crystal	case	functional	remark	thermochemical threshold at 0 K [eV]
gas-phase dissociative ionization e⁻ + Li(dmae) → Li + dmae⁺ (rearranged) + 2 e⁻	dmae: 2-dimethylaminoethoxo	B2GP-PLYP-D3(BJ)//ωB97X-D3(BJ)	not checked against measurements	9.05
gas-phase dissociative ionization e⁻ + PMe2(NEt2) → PMe(NEt2) + CH3⁺ + 2 e⁻	-	PBE0-D3(BJ)//ωB97X-D3(BJ)	not checked against measurements	12.84
gas-phase ion-pair formation e⁻ + Si(OMe)3(OtBu) → Si(OMe)3⁺ + OtBu⁻ + e⁻	-	r2SCAN-D4//ωB97X-D3(BJ)	not checked against measurements	9.58
gas-phase negative ion formation via e⁻ + CFBr2 → CBr2 + F⁻	-	CCSD(T)//ωB97X-D3(BJ)	not checked against measurements	0.78
the gas-phase ion-pair formation e⁻ + TaCl(OMe) → TaCl⁻ + OCH3⁺ (rearranged) + e⁻	-	CCSD(T)//ωB97X-D3(BJ)	not checked against measurements; a ground state's spin is unsure	11.45
Br⁺ fragment ion production via e⁻ + CH2Br2 → CH2Br + Br⁺ + 2e⁻ in the gas phase	-	PBE0-D3(BJ)//ωB97X-D3(BJ)	-	14.47
gas-phase dissociative electron attachment e⁻ + SiH3(OiPr) → SiH3⁻ + OiPr	-	CCSD(T)//ωB97X-D3(BJ)	not checked against measurements	3.43
Cl⁺ fragment ion production via e⁻ + Ge(SiCl3)Cl3 → Ge(SiCl3)Cl2 + Cl⁺ + 2e⁻ in the gas phase	-	r2SCAN-D4//ωB97X-D3(BJ)	not checked against measurements	16.78